DFT results

a-InGaZnO4 model prepared by cooling at 3 K/ps, Zn atom (bonded to 4 O; 2.54 Å from the defect) at an O vacancy (charge +2; the missing O was bonded to 1 In, 1 Ga and 2 Zn; nearest metals Ga at 1.9 Å, In at 2.1 Å, Zn at 2.5 Å, Zn at 2.5 Å and In at 3.7 Å) / DFT-r2SCAN (remark: not checked against measurements; a learned potential made the glass; without the cell's charged background, about 0.2 eV higher per unit of positive charge; with the core hole its sign may differ) / Zn 1s BE shift (initial state only) vs. mean Zn BE of the defect-free film: 0.57 eV / initial-state chemical shift of the Zn 1s XPS binding energy from the same atom's defect-free value: 0.61 eV